Task: estimate the r2SCAN result for IrAmBa2O6 (Fm-3m).
Answer: states at Fermi level with spin-orbit coupling 0.22 per eV per atom

Task: estimate the r2SCAN result for Sn2Cu2HfY (P-3m1).
Answer: states at Fermi level with spin-orbit coupling 0.32 per eV per atom

Q: What does r²SCAN+rVV10 give for NpTl3Te4 (Cmmm)?
A: The states at Fermi level with spin-orbit coupling is 0.46 per eV per atom.

Q: What does r2SCAN give for Zr6Au5In (Immm)?
A: The states at Fermi level with spin-orbit coupling is 0.77 per eV per atom.

Q: What does r2SCAN give for Rh5W (Cmmm)?
A: The states at Fermi level with spin-orbit coupling is 0.72 per eV per atom and the cohesive energy with spin-orbit coupling is 5.84 eV/atom.

Q: What does r2SCAN give for Pt9HfY2 (P4/mmm)?
A: The states at Fermi level with spin-orbit coupling is 0.59 per eV per atom and the cohesive energy with spin-orbit coupling is 6.10 eV/atom.

Task: estimate the r2SCAN result for ScHf4Ti (C2).
Answer: states at Fermi level with spin-orbit coupling 0.64 per eV per atom and cohesive energy with spin-orbit coupling 5.44 eV/atom

Task: estimate the r2SCAN result for InPt2Ba5 (Immm).
Answer: states at Fermi level with spin-orbit coupling 0.93 per eV per atom

Task: estimate the r²SCAN+rVV10 result for Ce3TlK4Se8 (R-3m).
Answer: states at Fermi level with spin-orbit coupling 0.98 per eV per atom

Task: estimate the r2SCAN result for SnIn2Ba8 (C2/m).
Answer: states at Fermi level with spin-orbit coupling 0.36 per eV per atom

Q: What does r2SCAN give for Sn3Au3Sb (P21/m)?
A: The states at Fermi level with spin-orbit coupling is 0.37 per eV per atom.

Task: estimate the r2SCAN result for Sn4AgIr2 (R-3m).
Answer: states at Fermi level with spin-orbit coupling 0.41 per eV per atom

Q: What does r²SCAN+rVV10 give for Al2MnTl3Te6 (C2/m)?
A: The states at Fermi level with spin-orbit coupling is 0.29 per eV per atom.

Q: What does r2SCAN give for Ag14InBi (P4/mmm)?
A: The states at Fermi level with spin-orbit coupling is 0.30 per eV per atom.

Q: What does r2SCAN give for Sr2Cu6Sb5 (I4/mmm)?
A: The states at Fermi level with spin-orbit coupling is 0.22 per eV per atom.

Q: What does r2SCAN give for MnIr4 (I4/m)?
A: The states at Fermi level with spin-orbit coupling is 0.78 per eV per atom and the cohesive energy with spin-orbit coupling is 5.95 eV/atom.

Q: What does r2SCAN give for Ta2SiH (I4/mcm)?
A: The states at Fermi level with spin-orbit coupling is 0.36 per eV per atom and the cohesive energy with spin-orbit coupling is 6.01 eV/atom.

Task: estimate the r2SCAN result for Sn3ZnNi4Ca2 (P-4m2).
Answer: states at Fermi level with spin-orbit coupling 0.59 per eV per atom

Q: What does r²SCAN+rVV10 give for TlCu3Te3 (R-3)?
A: The states at Fermi level with spin-orbit coupling is 0.63 per eV per atom.

Task: estimate the r2SCAN result for FeHf2Si2 (C2/m).
Answer: states at Fermi level with spin-orbit coupling 0.45 per eV per atom and cohesive energy with spin-orbit coupling 5.94 eV/atom

Task: estimate the r2SCAN result for Ga5Au3Ca2 (Cmc21).
Answer: states at Fermi level with spin-orbit coupling 0.34 per eV per atom

Q: What does r²SCAN+rVV10 give for BiLa3PO (P21/m)?
A: The states at Fermi level with spin-orbit coupling is 0.43 per eV per atom.

Q: What does r2SCAN give for Au3La2Ge5 (Ibam)?
A: The states at Fermi level with spin-orbit coupling is 0.29 per eV per atom.

Q: What does r2SCAN give for Sn3InAu4 (P2/c)?
A: The states at Fermi level with spin-orbit coupling is 0.41 per eV per atom.

Task: estimate the r2SCAN result for PtCuGa (C2/m).
Answer: states at Fermi level with spin-orbit coupling 0.28 per eV per atom

Q: What does r²SCAN+rVV10 give for AmTl9Se6 (I4/m)?
A: The states at Fermi level with spin-orbit coupling is 0.18 per eV per atom.

Task: estimate the r2SCAN result for BiAl2Y6 (Immm).
Answer: states at Fermi level with spin-orbit coupling 0.67 per eV per atom

Q: What does r²SCAN+rVV10 give for Np3UCs4Se8 (R-3m)?
A: The states at Fermi level with spin-orbit coupling is 0.20 per eV per atom.

Task: estimate the r2SCAN result for Zn2Pt3V (P4/mmm).
Answer: states at Fermi level with spin-orbit coupling 0.37 per eV per atom and cohesive energy with spin-orbit coupling 4.45 eV/atom

Q: What does r2SCAN give for CaPd2Sb (R-3m)?
A: The states at Fermi level with spin-orbit coupling is 0.45 per eV per atom.

Q: What does r²SCAN+rVV10 give for NH4At2 (P42/nmc)?
A: The states at Fermi level with spin-orbit coupling is 0.08 per eV per atom.

Q: What does r²SCAN+rVV10 give for Os2NaO2Cl6 (Immm)?
A: The states at Fermi level with spin-orbit coupling is 0.33 per eV per atom and the cohesive energy with spin-orbit coupling is 3.93 eV/atom.